{"compound": "orthorhombic MgPd₂Sn₂ intermetallic", "space_group": "Pmmn, #59", "system": "(113) surface plane", "method": "r²SCAN", "work function [eV]": 4.36}
{"compound": "triclinic bismuth copper gallium sulfide (Bi₈CuGa₁₆S₃₁)", "space_group": "P1, #1", "method": "HSE06", "computed band gap [eV]": 0.87}
{"compound": "(102)-oriented orthorhombic selenium tetrafluoride surface", "space_group": "P2₁2₁2₁, #19", "method": "r2SCAN+rVV10", "surface energy [J/m2]": 0.19}
{"compound": "monoclinic iron titanium oxide (Fe₄Ti₂O₉)", "space_group": "Cc, #9", "method": "r2SCAN+U", "volume [Å³/atom]": 10.4}
{"compound": "orthorhombic TaIrZn intermetallic", "space_group": "Cmcm, #63", "method": "r²SCAN", "net moment [μB/atom]": 0.00}
{"compound": "In31AlO48", "space_group": "R3", "method": "r2SCANh", "computed band gap with spin-orbit coupling [eV]": 2.71, "density [g/cm³]": 7.24, "energy above competing phases [meV/atom]": 31}
{"compound": "tetragonal scandium zirconium nitride (ScZrN₂)", "space_group": "P4/mmm, #123", "system": "(001) surface plane", "method": "r²SCAN", "surface energy [J/m2]": 1.56}
{"compound": "rhombohedral hafnium niobium carbide (Hf₂Nb₂C₃)", "space_group": "R3̄m, #166", "system": "(0001) surface plane", "method": "r²SCAN", "work function [eV]": 4.67}
{"compound": "gurimite (barium orthovanadate)", "method": "r²SCAN", "density [g/cm³]": 5.16, "energy above competing phases [meV/atom]": -141, "cohesive energy [eV/atom]": 6.07, "experiment": "density = 5.14 g/cm³"}
{"compound": "orthorhombic Y₂SbS", "space_group": "Pnma, #62", "method": "PBEsol", "net moment [μB/atom]": 0.00}
{"compound": "hexagonal Hf₂NiAl₃ intermetallic", "space_group": "P6₃/mmc, #194", "method": "r²SCAN", "volume [Å³/atom]": 16.1}
{"compound": "CuAu-ordered GaSb₀.₅As₀.₅", "method": "QSGW", "computed band gap [eV]": 0.95, "experiment": "GaSb0.5As0.5 (alloy, F-43m): band gap = 0.81 eV"}
{"compound": "(001)-oriented orthorhombic PrGeSi surface", "space_group": "Imma, #74", "method": "r²SCAN", "work function [eV]": 4.42}
{"compound": "Ti2SnO6", "space_group": "P42/mnm", "system": "(110) surface", "method": "r²SCAN", "ionization energy [eV]": 7.85}
{"compound": "orthorhombic hafnium iron phosphide (HfFeP)", "space_group": "Pnma, #62", "system": "(210) surface plane, spin-paired calculation", "method": "r2SCAN+rVV10", "work function [eV]": 4.09}
{"compound": "ZrGe2O6", "space_group": "Pbcn", "system": "(311) surface", "method": "r2SCAN+rVV10", "remark": "may be polar", "surface energy [J/m2]": 1.81}